r²SCAN+rVV10 gives MnGaAlTe₃Se in P3m1, no. 156 a density of 5.14 g/cm³, an energy above competing phases of 73 meV/atom, a cohesive energy of 3.46 eV/atom and a states at Fermi level of 0.07 per eV per atom. r2SCAN predicts that MoNiIrSi₂ in Pnma, no. 62 has a formation energy of -0.39 eV/atom. r2SCAN gives CaLa in R3̄m, no. 166 (spin-unpolarized) a formation energy of 0.09 eV/atom. r²SCAN+rVV10 gives the (001) surface of LaAsS in Pnma an ionization potential of 5.25 eV. r²SCAN+U predicts that Co₂GeO₅ in Pnma, no. 62 has a formation energy of -1.35 eV/atom. a learned potential predicts that LiFe₂Pd₃Al₆ in P3̄m1, no. 164 (pair: Fe Li) has a cost of the cheapest exchange of two atoms by a learned potential, in cells that it relaxed and DFT didn't of 0.02 eV and a height of the lowest other order in the smallest cells, or in any if it lies clearly below the crystal, by a learned potential, in cells that it relaxed and DFT didn't of -4 meV per atom. HSE06 predicts that Na₂Cd₂ZrO₅ in P1̄, no. 2 has a theoretical band gap of 3.30 eV. r2SCAN gives CoNi₆Ga in P4/mmm, no. 123 a largest atomic moment of 2.09 μB, a magnetisation of 0.71 T, a size of the spin polarisation at Fermi level of 62 % and a lead of parallel spins over the best other order of 9 meV per magnetic atom.